Computed values

| compound | system | method | result |
|---|---|---|---|
| rock-salt BaTe | - | PW91 | calculated band gap 1.67 eV |
| B20 CoSi | shear strain of +1.5% between the [001] and [110] directions | MACE-MPA-0+D3(BJ) (machine-learned potential) | lowest optical phonon at the zone centre (negative if imaginary) 197.3 cm⁻¹ |